| Compound | System | Functional | Minimum H-Cu distance [Å] | Q_Bader of solute H [e] | Normal expansion relative to the clean grain boundary [Å] |
|---|---|---|---|---|---|
| H at the Σ19 (331)[1-10] symmetric tilt grain boundary in fcc Cu | interstitial, 3.59 solute atoms per nm² | r2SCAN meta-GGA | 1.78 | -0.30 | 0.10 |